Simulation summary

AlH3(N(CH3)3) adsorbed on Al-terminated Al3Ti(110) precovered with 10.0 Cl per nm², supercell area of 1.4 nm² by rev-vdW-DF2 (remark: the surface itself rearranges; an adsorbed state may be short-lived; it may split as it lands; the layer has a lower arrangement that the search missed; may include a further rebuilding of the surface) => maximum Al-H bond length within the adsorbate 1.82 Å